{"compound": "HfZrPtS₆", "space_group": "P3m1", "system": "biaxial ε_∥ = +1.5%, (0001) plane", "method": "LDA", "strain energy [meV atom⁻¹]": 5.275, "mean in-plane stress σ_∥ (positive = tensile) [GPa]": 2.835}
{"compound": "Ag₄Cl₃Br", "space_group": "Pm3̄m", "method": "r²SCAN+D3(BJ)-ATM", "mean atomic volume [Å^3/atom]": 21.7}